| Compound | Symmetry | System | Method | Remark | Result |
|---|---|---|---|---|---|
| 3C-silicon carbide | - | silicon–carbon divacancy (V_Si–V_C), in its lowest form at each charge | DD-r2SCAN | not checked against measurements | lowest eigenvalue of the elastic dipole tensor in charge state -1, with the Fermi level at the VBM (positive for lattice expansion) -7.0 eV; P_2 (principal elastic dipole components ordered P_1 ≤ P_2 ≤ P_3, positive = expansive), q = -1, E_F = E_VBM 0.9 eV; largest eigenvalue of the defect force-dipole tensor at charge -1, with the Fermi level at the valence band edge (positive when the defect expands the lattice) 1.8 eV |
| quartz (silicon dioxide) | P3_221, No. 154 | vacancy–fluorine complex (V_Si–F_O), in its lowest form at each charge | hybrid DFT (HSE06) | the supercell may bias an open shell's anisotropy; not checked against measurements | lowest principal value of the force dipole tensor at defect charge q = 0 (positive when it dilates the crystal) -15.1 eV; intermediate eigenvalue of the elastic dipole tensor in charge state 0 (positive for lattice expansion) 4.9 eV; largest principal value of the elastic dipole tensor in charge state 0 (positive for lattice expansion) 9.0 eV |
| m-hafnia | - | boron at the hafnium position, in its lowest form at each charge | DFT (r2SCAN) | the supercell may bias an open shell's anisotropy; not checked against measurements | lowest principal value of the force dipole tensor at defect charge q = 0 (positive when it dilates the crystal) -2.1 eV; intermediate eigenvalue of the elastic dipole tensor in charge state 0 (positive for lattice expansion) 2.9 eV; largest principal value of the elastic dipole tensor in charge state 0 (positive for lattice expansion) 4.3 eV |
| alpha-quartz germania | P3_121, No. 152 | aluminum at the germanium position, in its lowest form at each charge | hybrid DFT (HSE06) | not checked against measurements | lowest eigenvalue of the elastic dipole tensor in charge state -1, with the Fermi level at the VBM (positive for lattice expansion) -0.1 eV; P_2 (principal elastic dipole components ordered P_1 ≤ P_2 ≤ P_3, positive = expansive), q = -1, E_F = E_VBM 0.8 eV; largest eigenvalue of the defect force-dipole tensor at charge -1, with the Fermi level at the valence band edge (positive when the defect expands the lattice) 2.0 eV |
| rock-salt titanium mononitride | - | vacancy–oxygen complex (V_N–O_N), in the lowest form on its migration path | DFT (r2SCAN) | a rival form or path lies close; not checked against measurements | P_min, lowest principal value of the elastic dipole tensor P_ij (P > 0 for expansion) 0.2 eV; median of the three elastic dipole tensor eigenvalues (positive when the crystal tends to expand) 0.4 eV; largest principal value of the elastic dipole tensor (positive for lattice expansion) 0.4 eV |
| rock-salt magnesia | - | indium interstitial, in the lowest form on its migration path | DFT-PBEsol | a rival form or path lies close; not checked against measurements | lowest eigenvalue of the elastic dipole tensor in charge state +1, with the Fermi level at the VBM (positive for lattice expansion) 35.6 eV; P_2 (principal elastic dipole components ordered P_1 ≤ P_2 ≤ P_3, positive = expansive), q = +1, E_F = E_VBM 35.6 eV; largest eigenvalue of the defect force-dipole tensor at charge +1, with the Fermi level at the valence band edge (positive when the defect expands the lattice) 42.8 eV |
| α-Al2O3 | R-3c | C on O's site next to a vacancy of O, in its lowest form at each charge | DD-r2SCAN | not checked against measurements | lowest principal value of the force dipole tensor at defect charge q = 0 (positive when it dilates the crystal) 1.9 eV; intermediate eigenvalue of the elastic dipole tensor in charge state 0 (positive for lattice expansion) 19.0 eV; largest principal value of the elastic dipole tensor in charge state 0 (positive for lattice expansion) 20.0 eV |
| 2H-aluminum nitride | - | beryllium at the aluminum position, in its lowest form at each charge | DFT (r2SCAN) | not checked against measurements | lowest principal value of the force dipole tensor at defect charge q = 0 (positive when it dilates the crystal) -3.4 eV; intermediate eigenvalue of the elastic dipole tensor in charge state 0 (positive for lattice expansion) -3.4 eV; largest principal value of the elastic dipole tensor in charge state 0 (positive for lattice expansion) -1.4 eV |
| anatase titania | - | nitrogen–nitrogen complex (N_O–N_O), in its lowest form at each charge | DD-r2SCAN | not checked against measurements | lowest eigenvalue of the elastic dipole tensor in charge state +2, with the Fermi level at the VBM (positive for lattice expansion) 7.6 eV; P_2 (principal elastic dipole components ordered P_1 ≤ P_2 ≤ P_3, positive = expansive), q = +2, E_F = E_VBM 15.3 eV; largest eigenvalue of the defect force-dipole tensor at charge +2, with the Fermi level at the valence band edge (positive when the defect expands the lattice) 22.3 eV |
| zinc-blende boron nitride | - | zinc at the boron position, in its lowest form at each charge | DFT (r2SCAN) | not checked against measurements | lowest eigenvalue of the elastic dipole tensor in charge state +1, with the Fermi level at the VBM (positive for lattice expansion) 20.5 eV; P_2 (principal elastic dipole components ordered P_1 ≤ P_2 ≤ P_3, positive = expansive), q = +1, E_F = E_VBM 21.0 eV; largest eigenvalue of the defect force-dipole tensor at charge +1, with the Fermi level at the valence band edge (positive when the defect expands the lattice) 28.0 eV |
| beta-silicon nitride | - | carbon–boron complex (C_N–B_Si), in its lowest form at each charge | DD-r2SCAN | the supercell may bias an open shell's anisotropy; not checked against measurements | lowest eigenvalue of the elastic dipole tensor in charge state -1, with the Fermi level at the VBM (positive for lattice expansion) -9.5 eV; P_2 (principal elastic dipole components ordered P_1 ≤ P_2 ≤ P_3, positive = expansive), q = -1, E_F = E_VBM -3.0 eV; largest eigenvalue of the defect force-dipole tensor at charge -1, with the Fermi level at the valence band edge (positive when the defect expands the lattice) -1.9 eV |
| tetragonal rutile stannic oxide | - | indium at the tin position, in its lowest form at each charge | DD-r2SCAN | not checked against measurements | lowest eigenvalue of the elastic dipole tensor in charge state -1, with the Fermi level at the VBM (positive for lattice expansion) 4.6 eV; P_2 (principal elastic dipole components ordered P_1 ≤ P_2 ≤ P_3, positive = expansive), q = -1, E_F = E_VBM 7.5 eV; largest eigenvalue of the defect force-dipole tensor at charge -1, with the Fermi level at the valence band edge (positive when the defect expands the lattice) 8.6 eV |
| hexagonal La2O3 | P-3m1 | Si on La's site next to interstitial H, in its lowest form at each charge | DD-r2SCAN | not checked against measurements | lowest principal value of the force dipole tensor at defect charge q = 0 (positive when it dilates the crystal) -9.7 eV; intermediate eigenvalue of the elastic dipole tensor in charge state 0 (positive for lattice expansion) -7.1 eV; largest principal value of the elastic dipole tensor in charge state 0 (positive for lattice expansion) 3.1 eV |
| m-zirconium dioxide | - | lithium at the zirconium position, in its lowest form at each charge | DFT (r2SCAN) | not checked against measurements | lowest eigenvalue of the elastic dipole tensor in charge state -1, with the Fermi level at the VBM (positive for lattice expansion) -7.0 eV; P_2 (principal elastic dipole components ordered P_1 ≤ P_2 ≤ P_3, positive = expansive), q = -1, E_F = E_VBM 0.8 eV; largest eigenvalue of the defect force-dipole tensor at charge -1, with the Fermi level at the valence band edge (positive when the defect expands the lattice) 9.8 eV |
| IGZO (InGaZnO4) | P2/m, No. 10 | nitrogen–lithium complex (N_O–Li_Zn), with its cations ordered, in its lowest form at each charge | DD-r2SCAN | the supercell may bias an open shell's anisotropy; not checked against measurements | lowest eigenvalue of the elastic dipole tensor in charge state +3, with the Fermi level at the VBM (positive for lattice expansion) 7.4 eV; P_2 (principal elastic dipole components ordered P_1 ≤ P_2 ≤ P_3, positive = expansive), q = +3, E_F = E_VBM 12.2 eV; largest eigenvalue of the defect force-dipole tensor at charge +3, with the Fermi level at the valence band edge (positive when the defect expands the lattice) 22.7 eV |
| wurtzite gallium(III) nitride | P6_3mc, No. 186 | ruthenium at the gallium position, in its lowest form at each charge | DD-r2SCAN | the spin is unsure; not checked against measurements | lowest eigenvalue of the elastic dipole tensor in charge state -1, with the Fermi level at the VBM (positive for lattice expansion) 8.5 eV; P_2 (principal elastic dipole components ordered P_1 ≤ P_2 ≤ P_3, positive = expansive), q = -1, E_F = E_VBM 8.5 eV; largest eigenvalue of the defect force-dipole tensor at charge -1, with the Fermi level at the valence band edge (positive when the defect expands the lattice) 12.0 eV |
| θ-copper dialuminide | - | sulfur at the copper position | RPBE | not checked against measurements | P_min, lowest principal value of the elastic dipole tensor P_ij (P > 0 for expansion) 2.8 eV; median of the three elastic dipole tensor eigenvalues (positive when the crystal tends to expand) 5.4 eV; largest principal value of the elastic dipole tensor (positive for lattice expansion) 8.1 eV |
| bixbyite In2O3 | Ia-3 | Ru on In's site, in its lowest form at each charge | DD-r2SCAN | the supercell may bias an open shell's anisotropy; not checked against measurements | lowest eigenvalue of the elastic dipole tensor in charge state +2, with the Fermi level at the VBM (positive for lattice expansion) -6.4 eV; P_2 (principal elastic dipole components ordered P_1 ≤ P_2 ≤ P_3, positive = expansive), q = +2, E_F = E_VBM -6.4 eV; largest eigenvalue of the defect force-dipole tensor at charge +2, with the Fermi level at the valence band edge (positive when the defect expands the lattice) -1.9 eV |
| zinc-blende Si0.5Ge0.5 | F-43m, No. 216 | carbon interstitial, an ordered alloy, in its lowest form at each charge | DFT (r2SCAN) | not checked against measurements | lowest eigenvalue of the elastic dipole tensor in charge state +1, with the Fermi level at the VBM (positive for lattice expansion) -4.0 eV; P_2 (principal elastic dipole components ordered P_1 ≤ P_2 ≤ P_3, positive = expansive), q = +1, E_F = E_VBM 6.8 eV; largest eigenvalue of the defect force-dipole tensor at charge +1, with the Fermi level at the valence band edge (positive when the defect expands the lattice) 14.8 eV |
| diamond cubic Si | Fd-3m | Y on Si's site, in its lowest form at each charge | DFT (r2SCAN) | - | lowest eigenvalue of the elastic dipole tensor in charge state -1, with the Fermi level at the VBM (positive for lattice expansion) 4.4 eV; P_2 (principal elastic dipole components ordered P_1 ≤ P_2 ≤ P_3, positive = expansive), q = -1, E_F = E_VBM 6.2 eV; largest eigenvalue of the defect force-dipole tensor at charge -1, with the Fermi level at the valence band edge (positive when the defect expands the lattice) 6.2 eV |
| fcc elemental silver | - | gold-vacancy complex (V_Ag–Au_Ag), in the lowest form on its migration path | DFT (r2SCAN) | a rival form or path lies close; the same calculation in PBEsol missed its lab check | P_min, lowest principal value of the elastic dipole tensor P_ij (P > 0 for expansion) -3.9 eV; median of the three elastic dipole tensor eigenvalues (positive when the crystal tends to expand) -3.8 eV; largest principal value of the elastic dipole tensor (positive for lattice expansion) -3.4 eV |
| C | Fd-3m | interstitial H, in its lowest form at each charge | DD-r2SCAN | - | lowest eigenvalue of the elastic dipole tensor in charge state -1, with the Fermi level at the VBM (positive for lattice expansion) 2.3 eV; P_2 (principal elastic dipole components ordered P_1 ≤ P_2 ≤ P_3, positive = expansive), q = -1, E_F = E_VBM 2.3 eV; largest eigenvalue of the defect force-dipole tensor at charge -1, with the Fermi level at the valence band edge (positive when the defect expands the lattice) 42.8 eV |
| wurtzite BeO | P63mc | F on O's site next to interstitial H, in its lowest form at each charge | hybrid DFT (HSE06) | not checked against measurements | lowest eigenvalue of the elastic dipole tensor in charge state -2, with the Fermi level at the VBM (positive for lattice expansion) 16.3 eV; P_2 (principal elastic dipole components ordered P_1 ≤ P_2 ≤ P_3, positive = expansive), q = -2, E_F = E_VBM 18.2 eV; largest eigenvalue of the defect force-dipole tensor at charge -2, with the Fermi level at the valence band edge (positive when the defect expands the lattice) 30.8 eV |
| hcp Ru | P63/mmc | Nb on Ru's site next to a vacancy of Ru, in the lowest form on its migration path | DFT (r2SCAN) | a rival form or path lies close; the same calculation in PBEsol missed its lab check | P_min, lowest principal value of the elastic dipole tensor P_ij (P > 0 for expansion) -3.0 eV; median of the three elastic dipole tensor eigenvalues (positive when the crystal tends to expand) -1.0 eV; largest principal value of the elastic dipole tensor (positive for lattice expansion) 2.6 eV |
| beta-gallium(III) oxide | C2/m, No. 12 | platinum interstitial, in the lowest form on its migration path | DFT (r2SCAN) | a rival form or path lies close; not checked against measurements | lowest eigenvalue of the elastic dipole tensor in charge state +2, with the Fermi level at the VBM (positive for lattice expansion) 10.1 eV; P_2 (principal elastic dipole components ordered P_1 ≤ P_2 ≤ P_3, positive = expansive), q = +2, E_F = E_VBM 23.1 eV; largest eigenvalue of the defect force-dipole tensor at charge +2, with the Fermi level at the valence band edge (positive when the defect expands the lattice) 30.7 eV |
| B4 zinc(II) oxide | - | bismuth at the zinc position, in its lowest form at each charge | hybrid DFT (HSE06) | not checked against measurements | lowest eigenvalue of the elastic dipole tensor in charge state +3, with the Fermi level at the VBM (positive for lattice expansion) 16.3 eV; P_2 (principal elastic dipole components ordered P_1 ≤ P_2 ≤ P_3, positive = expansive), q = +3, E_F = E_VBM 23.6 eV; largest eigenvalue of the defect force-dipole tensor at charge +3, with the Fermi level at the valence band edge (positive when the defect expands the lattice) 23.6 eV |
| zinc-blende GaAs | F-43m | O on As's site next to O on As's site, in its lowest form at each charge | hybrid DFT (HSE06) | - | lowest eigenvalue of the elastic dipole tensor in charge state +2, with the Fermi level at the VBM (positive for lattice expansion) -18.7 eV; P_2 (principal elastic dipole components ordered P_1 ≤ P_2 ≤ P_3, positive = expansive), q = +2, E_F = E_VBM -11.5 eV; largest eigenvalue of the defect force-dipole tensor at charge +2, with the Fermi level at the valence band edge (positive when the defect expands the lattice) -1.9 eV |
| diamond-cubic Ge | Fd-3m | N on Ge's site next to interstitial H, in its lowest form at each charge | DD-r2SCAN | unreliable, as a carrier is only weakly bound | lowest eigenvalue of the elastic dipole tensor in charge state -1, with the Fermi level at the VBM (positive for lattice expansion) -6.0 eV; P_2 (principal elastic dipole components ordered P_1 ≤ P_2 ≤ P_3, positive = expansive), q = -1, E_F = E_VBM -6.0 eV; largest eigenvalue of the defect force-dipole tensor at charge -1, with the Fermi level at the valence band edge (positive when the defect expands the lattice) 4.8 eV |
| CuAu-type In0.5Ga0.5As | - | oxygen at the arsenic position, an ordered alloy, in its lowest form at each charge | DD-r2SCAN | not checked against measurements | lowest eigenvalue of the elastic dipole tensor in charge state +1, with the Fermi level at the VBM (positive for lattice expansion) -10.4 eV; P_2 (principal elastic dipole components ordered P_1 ≤ P_2 ≤ P_3, positive = expansive), q = +1, E_F = E_VBM -7.8 eV; largest eigenvalue of the defect force-dipole tensor at charge +1, with the Fermi level at the valence band edge (positive when the defect expands the lattice) 3.5 eV |
| sinoite (disilicon dinitride oxide) | - | aluminum at the silicon position, in its lowest form at each charge | HSEsol | the supercell may bias an open shell's anisotropy; not checked against measurements | lowest eigenvalue of the elastic dipole tensor in charge state +1, with the Fermi level at the VBM (positive for lattice expansion) 1.8 eV; P_2 (principal elastic dipole components ordered P_1 ≤ P_2 ≤ P_3, positive = expansive), q = +1, E_F = E_VBM 3.4 eV; largest eigenvalue of the defect force-dipole tensor at charge +1, with the Fermi level at the valence band edge (positive when the defect expands the lattice) 6.8 eV |
| C54-titanium disilicide | - | vacancy–zinc complex (V_Ti–Zn_Ti), in the lowest form on its migration path | DFT-PBEsol | not checked against measurements | P_min, lowest principal value of the elastic dipole tensor P_ij (P > 0 for expansion) -7.1 eV; median of the three elastic dipole tensor eigenvalues (positive when the crystal tends to expand) -0.7 eV; largest principal value of the elastic dipole tensor (positive for lattice expansion) 2.4 eV |
| ordered Hf0.5Zr0.5O2 | Pc, No. 7 | silver interstitial, an ordered alloy, in the lowest form on its migration path | DFT (r2SCAN) | a rival form or path lies close; not checked against measurements | lowest eigenvalue of the elastic dipole tensor in charge state +1, with the Fermi level at the VBM (positive for lattice expansion) 18.0 eV; P_2 (principal elastic dipole components ordered P_1 ≤ P_2 ≤ P_3, positive = expansive), q = +1, E_F = E_VBM 22.6 eV; largest eigenvalue of the defect force-dipole tensor at charge +1, with the Fermi level at the valence band edge (positive when the defect expands the lattice) 28.6 eV |